First-principles data

CaZn2GaSi (I-4m2, no. 119), point defect Au_Ga, substituted fraction x = 1/5; AM05 (remark: doubtful: it includes the strain energy of another functional's geometry); substitutional energy: -0.20 eV
Ti2PtSi2 (P4/mbm), neutral Ti vacancy, 30-atom cell, from the pure elements; HSE06 hybrid DFT (remark: doubtful: it includes the strain energy of another functional's geometry); ΔEf: 2.40 eV
Rb2PtH6 (110) surface (Fm-3m, no. 225), 6.0-Å-thick slab; sX-LDA; electron affinity: 1.26 eV
ordered PbSnS1.5Se0.5 (110) surface (P4mm, no. 99), 5.9-Å-thick slab; HISS+SOC; calculated band-gap energy: 2.02 eV